We ran r2SCAN with half a core hole on an O atom (neighbours Ga at 1.82 Å (which has 4 O), Ga at 1.85 Å (4 O), Zn at 1.94 Å (4 O)) in InGaZnO4 (amorphous, low density, 5.24 g/cm³) (defect-free, melt-quenched sample 7, broadened by 1 eV, energy scale aligned to the experimental peak of ZnO) (remark: such values missed their lab check; a learned potential made the glass) and found that its onset of the O K-edge absorption (where the cross-section reaches 0.25 Mb) is 532.98 eV, its centroid of the O K-edge absorption (over 528 to 548 eV) is 539.18 eV, its peak energy of the O K-edge absorption (1st of 2 peaks) is 536.2 eV and its peak energy of the O K-edge absorption (2nd of 2 peaks) is 538.5 eV. We ran r2SCAN molecular dynamics on the recoil ejection of Si(SiH)F2 from the surface of (111)-oriented Si slab with one Si-H bond per top atom, to which 1.7 HF per nm² is then added (single trajectory, recoil energy 24.88 eV, whole Si(SiH)F2 group kicked along the outward surface normal, 3 Si–Si bonds to the surface, group's Si atom 2.98 Å below the topmost atom, 1.15 nm² cell, 0 K) and found that its rise of the Si(SiH)F2 (at 7.59 fs) is 0.540 Å, its rise of the Si(SiH)F2 (at 15.17 fs) is 1.05 Å, its rise of the Si(SiH)F2 (at 22.83 fs) is 1.55 Å, its rise of the Si(SiH)F2 (at 30.54 fs) is 2.02 Å, its rise of the Si(SiH)F2 (at 39.55 fs) is 2.54 Å and its rise of the Si(SiH)F2 (at 48.66 fs) is 3.05 Å.